DFT results

VASP (RPBE) gives Pt3Ge/Ir(111) at −2% strain, 285 °C a d-band center of -2.52 eV, a minimum energy change for swapping with a second-layer atom of 0.68 eV, a CO adsorption energy E_ads of -1.00 eV and a ν(M–CO) of atop CO of 479 cm⁻¹.

Our DFT code (PBE) gives the Os3Ge/Os(0001) surface (T = 285 °C) a d-band center of -1.73 eV, a minimum energy change for swapping with a second-layer atom of 1.75 eV, a CO adsorption energy E_ads of -1.90 eV and a C–O stretching frequency of atop CO of 2005 cm⁻¹.

VASP (RPBE) gives Rh-covered Ir(111) at a strain of +1% a d-band center of -1.77 eV, a minimum energy change for swapping with a second-layer atom of -0.01 eV, an overpotential for O₂ reduction of 1.27 V, a HER overpotential η_HER of 0.17 V and an electrode potential for dissolution of 0.813 V.

RPBE predicts that the iridium (111) facet subjected to a strain of +0.4% has a d-band center of -2.15 eV, a minimum energy change for swapping with a second-layer atom of 0.00 eV and an OH adsorption energy relative to the scaling line of 0.18 eV.

VASP (RPBE) gives the Rh-terminated Rh/Ru bilayer on Ir(111) at 50 °C and an imposed strain ε = +2% a d-band center of -1.77 eV, a minimum energy change for swapping with a second-layer atom of 0.43 eV, a CO adsorption energy E_ads of -1.43 eV and a ν(M–CO) of atop CO of 464 cm⁻¹.

VASP (RPBE) predicts that the Rh(111)-supported Ir3Rh overlayer (strain −1%) has a d-band center of -2.04 eV, a minimum energy change for swapping with a second-layer atom of -0.02 eV, an OH adsorption energy relative to the scaling line of 0.10 eV, an overpotential for O₂ reduction of 0.989 V and a HER overpotential η_HER of 0.19 V.

VASP (RPBE) predicts that Pd3Au/Pt(111) at +1.5% strain, 400 °C has a d-band center of -1.58 eV, a minimum energy change for swapping with a second-layer atom of 0.06 eV, a CO adsorption energy E_ads of -1.43 eV and a ν(M–CO) of atop CO of 440 cm⁻¹.

VASP (RPBE) gives the Pd3Ag overlayer on Pd(111) (−2% strain, 50 °C) a d-band center of -1.59 eV, a minimum energy change for swapping with a second-layer atom of 0.20 eV, a CO adsorption energy E_ads of -1.62 eV and a θ(CO) of 0.50 ML.

RPBE gives Pt3In on Rh(111) with an interlayer of Re (T = 50 °C, strain = +2%) a d-band center of -2.73 eV, a minimum energy change for swapping with a second-layer atom of 1.23 eV and a CO adsorption energy E_ads of -0.737 eV.

VASP (RPBE) gives Au-covered Pd(111) at a strain of +1% a d-band center of -2.99 eV, a minimum energy change for swapping with a second-layer atom of 0.16 eV, an OH adsorption energy relative to the scaling line of 0.18 eV and an overpotential for O₂ reduction of 0.829 V.

Our DFT code (PBE) gives the Pt-terminated Pt/Re bilayer on Ru(0001) at 220 °C and an imposed strain ε = +1.5% a d-band center of -3.00 eV, a minimum energy change for swapping with a second-layer atom of 1.21 eV, a CO adsorption energy E_ads of -1.17 eV, a ν(M–CO) of atop CO of 438 cm⁻¹ and a C–O stretching frequency of atop CO of 2060 cm⁻¹.

Our DFT code (PBE) gives the Ir(111)-supported Pd3Rh overlayer (strain +2%) a d-band center of -2.26 eV, a minimum energy change for swapping with a second-layer atom of 0.10 eV, an OH adsorption energy relative to the scaling line of -0.20 eV, an overpotential for O₂ reduction of 1.31 V and a HER overpotential η_HER of 0.28 V.

Our DFT code (PBE) predicts that the Pd-on-Pt(111) slab (strain +1.5%, temperature 180 °C) has a d-band center of -1.84 eV, a minimum energy change for swapping with a second-layer atom of -0.04 eV, a CO adsorption energy E_ads of -1.88 eV and a ν(M–CO) of atop CO of 465 cm⁻¹.

VASP (RPBE) gives +2% strained Pd/Rh/Pt(111) a d-band center of -1.75 eV, a minimum energy change for swapping with a second-layer atom of 0.29 eV, an OH adsorption energy relative to the scaling line of -0.11 eV and an overpotential for O₂ reduction of 0.997 V.

VASP (RPBE) predicts that the Pt-on-Rh(111) slab (strain +1.5%, temperature 100 °C) has a d-band center of -2.29 eV, a minimum energy change for swapping with a second-layer atom of 0.29 eV, a ν(M–CO) of atop CO of 471 cm⁻¹, a desorption temperature of 313 K and a θ(CO) of 0.25 ML.

Our DFT code (PBE) gives the rhodium (111) facet subjected to a strain of +2% a d-band center of -1.90 eV, a minimum energy change for swapping with a second-layer atom of 0.00 eV, an overpotential for O₂ reduction of 1.38 V, a HER overpotential η_HER of 0.35 V and an electrode potential for dissolution of 0.76 V.

RPBE gives Pt3Au/Rh/Pd(111) under −2% strain a d-band center of -2.45 eV, a minimum energy change for swapping with a second-layer atom of 0.17 eV and an OH adsorption energy relative to the scaling line of 0.24 eV.

Our DFT code (PBE) gives Pt3Sn on Pt(111) with an interlayer of Ir (T = 160 °C, strain = −0.5%) a d-band center of -2.71 eV, a minimum energy change for swapping with a second-layer atom of 0.54 eV, a CO adsorption energy E_ads of -1.27 eV and a ν(M–CO) of atop CO of 485 cm⁻¹.

RPBE gives Pd3Au/Ir(111) at −1% strain a d-band center of -2.30 eV, a minimum energy change for swapping with a second-layer atom of 1.05 eV and an OH adsorption energy relative to the scaling line of 0.12 eV.

RPBE predicts that Pd(111) at −1.7% strain, 180 °C has a d-band center of -1.79 eV and a minimum energy change for swapping with a second-layer atom of 0.00 eV.

Our DFT code (PBE) gives Rh3Pd/Pd/Pt(111) at −1% strain, 150 °C a d-band center of -1.62 eV, a minimum energy change for swapping with a second-layer atom of -0.38 eV, a CO adsorption energy E_ads of -2.25 eV and a C–O stretching frequency of atop CO of 2029 cm⁻¹.

RPBE gives Pt/Re/Os(0001) at −0.6% strain, 170 °C a d-band center of -2.88 eV, a minimum energy change for swapping with a second-layer atom of 0.33 eV and a CO adsorption energy E_ads of -0.943 eV.

VASP (RPBE) gives the platinum (111) facet subjected to a strain of −1.5% a d-band center of -2.04 eV, a minimum energy change for swapping with a second-layer atom of 0.00 eV, an OH adsorption energy relative to the scaling line of 0.29 eV and an overpotential for O₂ reduction of 0.577 V.

VASP (RPBE) predicts that the Cu-on-Ir(111) slab (strain +2%, temperature 110 °C) has a d-band center of -2.06 eV, a minimum energy change for swapping with a second-layer atom of 0.77 eV, a ν(M–CO) of atop CO of 401 cm⁻¹ and a θ(CO) of 0.010 ML.

Our DFT code (PBE) gives Ni3Au/Ni(111) at −1.3% strain a d-band center of -1.54 eV, a minimum energy change for swapping with a second-layer atom of 1.46 eV, an OH adsorption energy relative to the scaling line of 0.23 eV and an overpotential for O₂ reduction of 1.12 V.

RPBE gives Pd3Pt/Rh(111) at −1.7% strain, 50 °C a d-band center of -2.28 eV and a minimum energy change for swapping with a second-layer atom of 0.46 eV.

Our DFT code (PBE) gives Cu3Pd/Pd/Pt(111) at −1% strain, 150 °C a d-band center of -1.73 eV, a minimum energy change for swapping with a second-layer atom of -0.41 eV, a CO adsorption energy E_ads of -1.57 eV and a C–O stretching frequency of atop CO of 2054 cm⁻¹.

RPBE gives −1.5% strained Pd/Rh/Ag(111) a d-band center of -1.87 eV.

VASP (RPBE) gives Ir(111)-supported Pd3Ag a d-band center of -2.02 eV, a minimum energy change for swapping with a second-layer atom of 1.10 eV, an OH adsorption energy relative to the scaling line of 0.03 eV, an overpotential for O₂ reduction of 0.758 V and a HER overpotential η_HER of 0.06 V.

Our DFT code (PBE) gives Au/Ir(111) at +1% strain a d-band center of -3.70 eV, a minimum energy change for swapping with a second-layer atom of 1.49 eV, an overpotential for O₂ reduction of 0.747 V and an electrode potential for dissolution of 1.60 V.

Our DFT code (PBE) predicts that Ru(0001)-supported Rh3Ru has a d-band center of -2.14 eV, a minimum energy change for swapping with a second-layer atom of 0.44 eV, an overpotential for O₂ reduction of 1.46 V and a HER overpotential η_HER of 0.25 V.

Our DFT code (PBE) gives palladium on the (0001) face of ruthenium at 200 °C a d-band center of -2.34 eV, a minimum energy change for swapping with a second-layer atom of 1.00 eV, a ν(M–CO) of atop CO of 440 cm⁻¹ and a desorption temperature of 435 K.